Simulation summary

crystal & system & theory & remark & Cu-N distance in the transition state (breaking bond) [Å] & N-H distance in the transition state (forming bond) [Å] & magnitude of the transition state's imaginary frequency (rigid slab) [cm-1] & net Bader charge on the adsorbate in the transition state [e] & zero-point correction to the forward barrier [eV] \\
\hline
the reaction Cu(Me-amd)* + H* → Cu* + HMe-amd* on Al-terminated θ-CuAl2(001) precovered with 16.4 H per nm² & 1.46 nm² cell, HMe-amd: N,N'-dimethylacetamidine, Me-amd: N,N'-dimethylacetamidinate & rev-vdW-DF2 & the barrier may be too high, as the path starts above the reactants' lowest state; the surface itself rearranges; the layer rearranges into a higher form than its reference, and a lower one may exist; the search may have missed a lower arrangement of the layer; may include a further rebuilding of the surface; a lower path, on which other bonds change too, may exist; the barrier may be too low, as DFT didn't follow the whole path; DFT didn't follow the whole path & 2.16 & 1.36 & 1364 & -1.03 & -0.07 \\